LaCoIn5 [P4/mmm] / PBEsol / density of states N(E) averaged over approximately E_F ± 0.2 eV 0.405 states/eV per atom
Y4NS3 [Cmmm] / rSCAN / formation energy per atom -2.19 eV/atom
SiSn [R-3m] / PBEsol / density of states N(E) averaged over approximately E_F ± 0.2 eV 0.269 states/eV per atom / average v_F 4.506 10⁵ m/s
BeZnI2Br2 [C2] / r2SCAN+D3(BJ) / cell volume per atom 33.0 A^3/atom
MgRuAl [Pmmm] / WC / density of states N(E) averaged over approximately E_F ± 0.2 eV 0.536 states/eV per atom / average v_F 4.856 10⁵ m/s / spin polarisation near the Fermi level -2.30 % / largest on-site spin moment 0.193 μB
MgY2Ag [P4/mmm] / PBEsol / cell volume per atom 24.5 A^3/atom
LiTiPtTl [F-43m] / LDA / formation energy per atom -0.52 eV/atom
Si4GeC3 [P-43m], +1.6% biaxial strain in the (001) plane, other dimensions held / r2SCAN+D3(BJ) / density of states N(E) averaged over approximately E_F ± 0.2 eV 0.113 states/eV per atom / E_strain 7.661 meV atom⁻¹ / average in-plane normal stress (+ tensile, − compressive) 5.972 GPa
Ti2HfN3 [Immm], on the lattice of Ti2NbN3 / HSE06 / density of states N(E) averaged over approximately E_F ± 0.2 eV 0.299 states/eV per atom
half-Heusler HfPtGe / optB88-vdW / formation energy per atom -1.01 eV/atom
InGa2Al3P6 [P3m1] / PBEsol (remark: without LO-TO splitting) / top zone-centre optical mode 462 cm-1
SbInO3 [Pnma] / HSE12 / hole effective mass m_h* harmonically averaged over directions 2.204 m_e
TaMo3 [P2/m] / LDA / cell volume per atom 15.6 A^3/atom
BaIn2 [Imma] / r²SCAN (remark: without LO-TO splitting) / top zone-centre optical mode 137 cm-1
Li2LaAlO4 [I-42m], under biaxial strain of +0.8% in the (110) plane / r2SCAN+D3(BJ) / static relative permittivity 13.3
orthorhombic SiS2 [Ibam], ε_[100] = -1.5%, uniaxial / HSE06+D3 / theoretical bandgap energy 4.02 eV